DFT results

compound, system, functional, remark, dissociation energy at 0 K [eV]
H atom loss from gas-phase SnH3(NH2)⁻ to give SnH2(NH2)⁻, -, ωB97M-V//ωB97X-D3(BJ), not checked against measurements; the ion is at best metastable, 0.98
the gas-phase dissociation SnCl3(O2CH)⁺ (rearranged) → SnCl2(O2CH)⁺ + Cl, -, ωB97M-V//ωB97X-D3(BJ), not checked against measurements, 0.89
the gas-phase dissociation B(O)Me⁺ → BMe + O⁺, -, ωB97M-V//ωB97X-D3(BJ), "not checked against measurements; unsure, as CCSD(T) disagrees", 11.02
the gas-phase dissociation TiOCl⁻ → TiCl + O⁻, -, ωB97M-V//ωB97X-D3(BJ), "not checked against measurements; unsure, as CCSD(T) disagrees", 6.84
gas-phase fragmentation of WHF⁺ to F⁺ and neutral WH, -, ωB97M-V//ωB97X-D3(BJ), not checked against measurements, 14.88
gas-phase dissociation ZnCl(dmae)⁺ (rearranged) → Zn(dmae)⁺ + Cl, dmae: 2-dimethylaminoethoxo, ωB97M-V//ωB97X-D3(BJ), not checked against measurements, 3.07
reaction Si2Cl6⁺(g) → Si(SiCl3)Cl2⁺(g) + Cl(g), -, ωB97M-V//ωB97X-D3(BJ), not checked against measurements, 2.28
gas-phase dissociation AlCl(OEt)⁻ → AlCl⁻ + OEt, -, ωB97M-V//ωB97X-D3(BJ), not checked against measurements; a structure keeps a stray imaginary mode, 4.63
gas-phase dissociation WCp2H2⁻ → WCp2H⁻ + H, -, ωB97M-V//ωB97X-D3(BJ), not checked against measurements; the ion is at best metastable, 1.80
the gas-phase dissociation SiMe(NC4H8)⁻ → Si(NC4H8)⁻ + CH3, ligand: pyrrolidino, ωB97M-V//ωB97X-D3(BJ), not checked against measurements; a ground state's spin is unsure; more diffuse functions might bind the anion more; the ion is at best metastable, 2.86
gas-phase dissociation SnMe2(iPr)⁻ → SnMe2 + iPr⁻, -, ωB97M-V//ωB97X-D3(BJ), not checked against measurements, 3.26
the gas-phase dissociation NiOI⁻ → NiI⁻ + O, -, ωB97M-V//ωB97X-D3(BJ), not checked against measurements; a ground state's spin is unsure, 5.02